K2Li4SbAs (space group Pmm2); HSE; calculated electronic band gap: 1.29 eV
ordered Ga0.6Al0.4P0.8Sb0.2 (space group Imm2), (010) facet, 7.9 Å thick film; HSE; calculated electronic band gap: 1.20 eV
bismuth selenide (Bi2Se3) (space group C2/m); HSE12; calculated electronic band gap: 1.13 eV [lab value: Bi2Se3 (tetradymite, R-3m): band gap = 0.27 eV (298 K)]
ordered Ba0.5Ca0.5AuAs (space group P-3m1), (11-20) facet, 8.9 Å thick film; HSEsol+SOC; calculated electronic band gap: 0.25 eV
niobium chromium silicide (NbCrSi) (space group P-62m), (10-10) facet, 5.7 Å thick film; GGA-PBEsol; calculated electronic band gap: 0.00 eV
SbSeCl (space group P2_1/m), two-dimensional structure, layer count 1; GW (G0W0 from PBE); calculated electronic band gap: 2.43 eV
HfBa2S2Se2 (space group I4/mmm), (001) facet, 16.2 Å thick film; GGA-PBEsol; calculated electronic band gap: 0.52 eV
cadmium tin selenide (CdSn4Se5) (space group I4/m); sX-LDA (remark: doubtful: the cell's symmetry or starting geometry may have kept it from a lower structure); calculated electronic band gap: 0.24 eV
Au4Cu2Zn3, (001) film, about 12 Å thick (on the ordered crystal's own axes), with Ag for the outermost Au; vdW-DF-cx; calculated electronic band gap: 0.00 eV
Mn2CaNP (space group Cmcm), (100) facet, 5.3 Å thick film; GGA-PBEsol; calculated electronic band gap: 0.00 eV
cesium zinc arsenide (CsZnAs) (space group P-6m2), (11-20) facet, 4.2 Å thick film; HSE; calculated electronic band gap: 1.78 eV
Co2AgCu intermetallic (space group R-3m), (11-20) facet, 3.9 Å thick film; PBEsol+DMFT; calculated electronic band gap: 0.00 eV
Ba2SeTe (space group P4/mmm), (110) surface, 16.9 Å film; TASK; calculated electronic band gap: 3.15 eV
ZrTiSi4 (space group P-1), (010) surface, 10.0 Å film; HSE; calculated electronic band gap: 0.00 eV
lanthanum bismuth selenide (La3Bi2Se) (space group P-3m1); HSE; calculated electronic band gap: 0.00 eV
IrCo intermetallic, slab cut parallel to the (010) plane, ~8 Å slab cut parallel to {0001} of the hexagonal parent structure, with Ru occupying the outermost Co sites; r²SCAN; calculated electronic band gap: 0.00 eV